DFT results

Crystal  Case  Method  Remark  Result
F on O's site in amorphous InGaZnO4 (cooled at 270 K/ps)  at an O site originally bonded to Ga at 1.80 Å, In at 2.16 Å, In at 2.17 Å  HSE06  a learned potential made the glass; not checked against measurements; one site in one model  (1+/1-) thermodynamic transition level below the conduction band edge -0.24 eV
N_O in amorphous In-Zn oxide (In:Zn = 2:1)  site: O, original first shell: 3 In at 2.11/2.14/2.16 Å + 1 Zn at 2.39 Å  r2SCAN  a learned potential made the glass; not checked against measurements, and a related check on crystals missed; a single hole may be bound too weakly; one site in one model; in a larger cell the conduction band may take its electrons  (1+/0) thermodynamic transition level below the conduction band edge 0.08 eV; (0/1-) thermodynamic transition level below the conduction band edge -0.38 eV; (1+/0) thermodynamic transition level above the valence band edge 0.82 eV; (0/1-) thermodynamic transition level above the valence band edge 1.29 eV